Computed values

ordered W0.5Mo0.5S2 (space group Pm) / LAK (remark: doubtful: it includes the strain energy of another functional's geometry) / formation energy -0.89 eV per atom
CsKAgAuCl6 (space group P42/mmc) / PBEsol / density 4.427 g/cm³ / mean distance to the nearest neighbour 2.723 Å / lattice constant a 7.161 Å / lattice constant c 10.09 Å / mean distance from the Au site to its 6 nearest neighbours 2.509 Å
PbRuO3Se (space group Amm2) / PBEsol / magnetic moment 0.18 μB per atom
HfSSe (space group P3m1), +2% uniaxial strain parallel to [11-20] / rVV10 / energy relative to the unstrained cell 3.337 meV/atom / uniaxial stress, positive in tension 2.212 GPa